rev-vdW-DF2 run on Ru(CO)₄(a) → Ru(CO)₃(a) + CO(a) on hydrogen-precovered ruthenium (0001) at 3.9 H nm⁻², slab cell with a surface area of 1.02 nm² (remark: the search may have missed a lower arrangement of the layer; an earlier saddle may be higher) finished: Ru–O distance in the transition state, breaking bond = 2.83 Å, rigid-slab imaginary frequency at the first-order saddle point, given as a positive number = 25 cm^-1, transition-state net Bader charge of the adsorbate = -0.75 e, ZPE difference between transition state and initial state = 0.02 eV